DFT-r2SCAN gives an In atom (bonded to 4 O; 3.63 Å from the defect) at an O vacancy (charge +2; the missing O was bonded to 1 In, 1 Ga and 2 Zn; nearest metals Zn at 2.6 Å, In at 2.6 Å, Ga at 2.7 Å, Zn at 2.8 Å and Ga at 3.2 Å) in amorphous In-Ga-Zn oxide (In:Ga:Zn = 1:1:4) (remark: not checked against measurements; a learned potential made the glass; without the cell's charged background, about 0.2 eV higher per unit of positive charge; with the core hole its sign may differ) an initial-state In 1s binding-energy shift (relative to its element's mean in the defect-free film) of 0.52 eV and an initial-state In 1s binding-energy shift (relative to the same atom without the defect) of -0.01 eV.

DFT-r2SCAN predicts that an In atom (bonded to 6 O; 3.84 Å from the defect) at an O vacancy (charge +2; the missing O was bonded to 1 In, 1 Ga and 1 Zn; nearest metals In at 2.3 Å, Zn at 2.7 Å, Zn at 2.7 Å, Ga at 3.2 Å and Ga at 3.4 Å) in amorphous In-Ga-Zn oxide (In:Ga:Zn = 4:2:3) (remark: not checked against measurements; a learned potential made the glass; includes a lasting rearrangement of the glass; without the cell's charged background, about 0.2 eV higher per unit of positive charge; with the core hole its sign may differ) has an initial-state In 1s binding-energy shift (relative to its element's mean in the defect-free film) of -0.25 eV and an initial-state In 1s binding-energy shift (relative to the same atom without the defect) of -0.24 eV.

DFT-r2SCAN gives an In atom (bonded to 5 O; 3.93 Å from the defect) at an O vacancy holding two H (charge +2; as one H on metal and a hydroxyl; the missing O was bonded to 2 In and 1 Zn; nearest metals Zn at 1.9 Å, In at 2.3 Å, In at 2.5 Å, Zn at 2.7 Å and In at 3.4 Å) in amorphous In-Zn oxide (In:Zn = 5:1) (remark: not checked against measurements; a learned potential made the glass; without the cell's charged background, about 0.2 eV higher per unit of positive charge; with the core hole its sign may differ) an initial-state In 1s binding-energy shift (relative to its element's mean in the defect-free film) of -0.14 eV and an initial-state In 1s binding-energy shift (relative to the same atom without the defect) of -0.02 eV.

DFT-r2SCAN predicts that an In atom (bonded to 5 O; 3.49 Å from the defect) at interstitial H (charge +1; as a hydroxyl; nearest metals In at 2.6 Å, In at 2.7 Å, In at 3.1 Å, In at 3.3 Å and In at 3.4 Å) in a-In2O3 (remark: not checked against measurements; a learned potential made the glass; includes a lasting rearrangement of the glass; without the cell's charged background, about 0.2 eV higher per unit of positive charge; with the core hole its sign may differ) has an initial-state In 1s binding-energy shift (relative to its element's mean in the defect-free film) of 0.06 eV and an initial-state In 1s binding-energy shift (relative to the same atom without the defect) of -0.12 eV.

DFT-r2SCAN gives an In atom (bonded to 5 O and 1 H; to 6 O without the defect; 2.30 Å from the defect) at an O vacancy holding one H (charge +1; as H on metal; the missing O was bonded to 2 In and 1 Ga; nearest metals Ga at 1.8 Å, In at 2.2 Å, In at 2.3 Å, In at 3.6 Å and Ga at 3.7 Å) in amorphous InGaZnO_x (In/Ga/Zn molar ratio 3/2/1) (remark: not checked against measurements; a learned potential made the glass; without the cell's charged background, about 0.2 eV higher per unit of positive charge; with the core hole its sign may differ) an initial-state In 1s binding-energy shift (relative to its element's mean in the defect-free film) of 0.07 eV and an initial-state In 1s binding-energy shift (relative to the same atom without the defect) of 0.56 eV.

DFT-r2SCAN predicts that an In atom (bonded to 5 O; 3.40 Å from the defect) at interstitial H (charge -1; as H on metal; nearest metals Zn at 1.6 Å, Zn at 1.8 Å, Zn at 2.5 Å, In at 2.9 Å and Zn at 3.3 Å) in amorphous indium-zinc oxide (1:2 In:Zn) (remark: not checked against measurements; a learned potential made the glass; usually not the lowest form at this charge; without the cell's charged background, about 0.2 eV higher per unit of positive charge; with the core hole its sign may differ) has an initial-state In 1s binding-energy shift (relative to its element's mean in the defect-free film) of 0.21 eV and an initial-state In 1s binding-energy shift (relative to the same atom without the defect) of -0.06 eV.

DFT-r2SCAN predicts that an In atom (bonded to 5 O; 2.16 Å from the defect) at an O vacancy with one H 2.5 Å away (charge -1; as H on metal; the missing O was bonded to 3 In; the metals nearest to the vacant site are In at 1.9 Å, In at 2.2 Å, In at 2.4 Å, In at 2.5 Å and Ga at 3.6 Å) in amorphous In-Ga-Zn oxide (In:Ga:Zn = 5:1:6) (remark: not checked against measurements; a learned potential made the glass; it may ionize in a larger cell; metals trap two of the electrons, and in HSE06 such forms are almost never as stable as charge +1; includes a lasting rearrangement of the glass; without the cell's charged background, about 0.2 eV higher per unit of positive charge; with the core hole its sign may differ) has an initial-state In 1s binding-energy shift (relative to its element's mean in the defect-free film) of 0.10 eV and an initial-state In 1s binding-energy shift (relative to the same atom without the defect) of 0.06 eV.

DFT-r2SCAN predicts that an In atom (with a share of the trapped electrons; neighbours O at 2.16, 2.22, 2.23 and 2.34 Å; nearest metal Zn at 2.61 Å; 1.88 Å from the defect) at an O vacancy with one H 3.6 Å away (charge -1; as H on metal; the missing O was bonded to 2 In and 1 Ga; the metals nearest to the vacant site are Zn at 1.5 Å, In at 1.9 Å, Zn at 2.1 Å, Zn at 2.6 Å and Ga at 3.0 Å) in InGaZnO4 (amorphous, quench rate = 270 K/ps) (remark: not checked against measurements; a learned potential made the glass; metals trap two of the electrons, and in HSE06 such forms are almost never as stable as charge +1; includes a lasting rearrangement of the glass; without the cell's charged background, about 0.2 eV higher per unit of positive charge; with the core hole its sign may differ) has an initial-state In 1s binding-energy shift (relative to its element's mean in the defect-free film) of 0.40 eV and an initial-state In 1s binding-energy shift (relative to the same atom without the defect) of 0.34 eV.

DFT-r2SCAN predicts that an In atom (bonded to 6 O; 3.58 Å from the defect) at an O vacancy (charge 0; the missing O was bonded to 1 In and 2 Ga; nearest metals Ga at 1.3 Å, In at 1.9 Å, Ga at 2.0 Å, Zn at 3.3 Å and Ga at 3.4 Å) in amorphous InGaZnO_x (In/Ga/Zn molar ratio 1/4/1) (remark: not checked against measurements; a learned potential made the glass; with the core hole its sign may differ) has an initial-state In 1s binding-energy shift (relative to its element's mean in the defect-free film) of -0.24 eV and an initial-state In 1s binding-energy shift (relative to the same atom without the defect) of 0.02 eV.

DFT-r2SCAN predicts that an In atom (bonded to 5 O; to 6 O without the defect; 2.22 Å from the defect) at an O vacancy (charge +2; the missing O was bonded to 1 In and 2 Ga; nearest metals Ga at 2.0 Å, Ga at 2.1 Å, In at 2.2 Å, Ga at 3.3 Å and Ga at 3.5 Å) in amorphous indium-gallium oxide (1:2 In:Ga) (remark: not checked against measurements; a learned potential made the glass; without the cell's charged background, about 0.2 eV higher per unit of positive charge; with the core hole its sign may differ) has an initial-state In 1s binding-energy shift (relative to its element's mean in the defect-free film) of 0.27 eV and an initial-state In 1s binding-energy shift (relative to the same atom without the defect) of 0.49 eV.

DFT-r2SCAN predicts that an In atom (bonded to 5 O; to 4 O without the defect; 2.72 Å from the defect) at interstitial H (charge +1; as a hydroxyl; nearest metals Zn at 2.5 Å, Ga at 2.5 Å, Zn at 2.5 Å, In at 2.7 Å and In at 2.7 Å) in amorphous InGaZnO_x (In/Ga/Zn molar ratio 2/1/2) (remark: not checked against measurements; a learned potential made the glass; includes a lasting rearrangement of the glass; without the cell's charged background, about 0.2 eV higher per unit of positive charge; with the core hole its sign may differ) has an initial-state In 1s binding-energy shift (relative to its element's mean in the defect-free film) of 0.18 eV and an initial-state In 1s binding-energy shift (relative to the same atom without the defect) of -0.14 eV.

DFT-r2SCAN gives an In atom (bonded to 6 O; 3.86 Å from the defect) at an O vacancy holding one H (charge -1; as H on metal; the missing O was bonded to 2 In and 2 Ga; nearest metals In at 1.9 Å, Ga at 1.9 Å, Ga at 2.1 Å, In at 2.6 Å and Ga at 3.5 Å) in amorphous indium-gallium oxide (2:1 In:Ga) (remark: not checked against measurements; a learned potential made the glass; metals trap two of the electrons, and in HSE06 such forms are almost never as stable as charge +1; without the cell's charged background, about 0.2 eV higher per unit of positive charge; with the core hole its sign may differ) an initial-state In 1s binding-energy shift (relative to its element's mean in the defect-free film) of -0.29 eV and an initial-state In 1s binding-energy shift (relative to the same atom without the defect) of -0.06 eV.